DFT results

SrPd2Ge2 (I4/mmm) | r²SCAN | electronic DOS at the Fermi energy: 0.53 per eV per atom
La4Bi2PN2 (C2/m) | r2SCAN+rVV10 (remark: metallic, and in good metals electrons carry most of the heat) | bulk modulus divided by modulus of rigidity: 1.95 | longitudinal wave velocity: 3.17 km s⁻¹ | shear wave velocity: 1.75 km s⁻¹ | average acoustic velocity: 1.95 km s⁻¹ | Debye temperature: 187 K | minimum phonon thermal conductivity: 0.39 W/(m K)
Sr2ScSb2 (Ibam) | r2SCAN+rVV10 shifted to the HSE06 gap | refractive index along the a axis at 589 nm: 3.10 | real part of the refractive index for E ∥ b at 589 nm: 3.09 | c-axis refractive index at 589 nm: 3.34
La2MnIr4Si3 (P-4m2) | r²SCAN | number of 5d electrons per lanthanum atom in filled states: 2.2 | centre of gravity of the occupied La 5d states with respect to the Fermi energy: -3.05 eV | number of 4f electrons per lanthanum atom in filled states: 0.2 | centre of gravity of the occupied La 4f states with respect to the Fermi energy: -2.26 eV | number of 3d electrons per manganese atom in filled states: 5.6 | centre of gravity of the occupied Mn 3d states with respect to the Fermi energy: -2.95 eV
triclinic Na4P4O12·4H2O | HSE06 | theoretical energy gap: 7.1 eV
V2I3Br3 (Pm) | HSE06 | size of the largest magnetic moment inside any vanadium atomic sphere: 1.84 Bohr magnetons
YTiIr2 (Fm-3m) | r²SCAN | formation energy: -0.7 eV atom⁻¹
Sc4ZrP5 (Immm) | r²SCAN | average Bader volume of Sc: 10.5 Å^3 | average Bader volume of Zr: 13.5 Å^3 | average Bader volume of P: 26.2 Å^3